Crystal	Case	Theory	Restoring force F acting on the recoiling F atom at 7.1 fs [eV/Å]	Restoring force F acting on the recoiling F atom at 15.41 fs [eV/Å]	Restoring force F acting on the recoiling F atom at 25.5 fs [eV/Å]	Restoring force F acting on the recoiling F atom at 37.41 fs [eV/Å]	Restoring force F acting on the recoiling F atom at 50.8 fs [eV/Å]
clean Mo(100) + 20.2 F/nm²	recoil ejection of F from the surface, PKA: outermost F with 1 F–Mo bond to the surface, E_PKA = 6.081 eV, direction: outward normal, cell: 0.79 nm², temperature: 0 K, one trajectory	r²SCAN molecular dynamics	3.40	2.82	1.62	0.84	0.35